According to r2SCAN, rhombohedral ordered Sc₂PdIn₀.₅Ga₀.₅ [R-3m] has a number of electrons in occupied 5p states per In atom of 2.8, a centroid of the occupied In 5p PDOS (EF = 0) of -2.38 eV, a number of electrons in occupied 4s states per Ga atom of 1.3, a centroid of the occupied Ga 4s PDOS (EF = 0) of -6.56 eV, a number of electrons in occupied 4p states per Ga atom of 2.8 and a centroid of the occupied Ga 4p PDOS (EF = 0) of -2.20 eV.
At the r2SCAN level, cubic BaPd₃Rh₄O₁₂ [Im-3] shows a number of electrons in occupied 2p states per O atom of 4.9 and a centroid of the occupied O 2p PDOS (EF = 0) of -4.32 eV.
According to r2SCAN, tetragonal Ca₂Rh₅B₂Bi [P4/mbm] has a number of electrons in occupied 4d states per Rh atom of 8.4, a centroid of the occupied Rh 4d PDOS (EF = 0) of -2.60 eV, a number of electrons in occupied 2p states per B atom of 2.4, a centroid of the occupied B 2p PDOS (EF = 0) of -3.96 eV, a number of electrons in occupied 6s states per Bi atom of 1.7 and a centroid of the occupied Bi 6s PDOS (EF = 0) of -11.79 eV.
At the r2SCAN+rVV10 level, C12H13NO3S [P21] shows a number of electrons in occupied 2p states per C atom of 2.7, an occupied C 2p band center relative to the valence band maximum of -4.74 eV, a number of electrons in occupied 1s states per H atom of 0.7, an occupied H 1s band center relative to the valence band maximum of -5.30 eV, a number of electrons in occupied 2p states per O atom of 4.6 and an occupied O 2p band center relative to the valence band maximum of -3.86 eV.
According to r2SCAN, tetragonal ordered Hg₀.₅Zn₀.₅S₂C₂N₂ [I-4] has a number of electrons in occupied 2p states per N atom of 3.8, an occupied N 2p band center relative to the valence band maximum of -3.72 eV, a number of electrons in occupied 3p states per S atom of 4.3 and an occupied S 3p band center relative to the valence band maximum of -2.17 eV.
According to r2SCAN+rVV10, monoclinic AuAlTe [C2/m] has a number of electrons in occupied 5d states per Au atom of 9.6, a centroid of the occupied Au 5d PDOS (EF = 0) of -5.75 eV, a number of electrons in occupied 3p states per Al atom of 2.1, a number of electrons in occupied 5s states per Te atom of 1.8, a centroid of the occupied Te 5s PDOS (EF = 0) of -11.93 eV and a number of electrons in occupied 5p states per Te atom of 4.4.
At the r2SCAN level, monoclinic Sr₇Re₄O₁₉ [C2/m] shows a number of electrons in occupied 5d states per Re atom of 4.1, an occupied Re 5d band center relative to the valence band maximum of -6.40 eV, a number of electrons in occupied 2p states per O atom of 5.0 and an occupied O 2p band center relative to the valence band maximum of -4.68 eV.
At the r2SCAN+U level, monoclinic KLiPuBr₅ [C2/c] shows a number of electrons in occupied 3p states per K atom of 6.0, an occupied K 3p band center relative to the valence band maximum of -12.77 eV, a number of electrons in occupied 6d states per Pu atom of 1.8, a number of electrons in occupied 5f states per Pu atom of 5.2, an occupied Pu 5f band center relative to the valence band maximum of -0.58 eV and a number of electrons in occupied 4p states per Br atom of 5.5.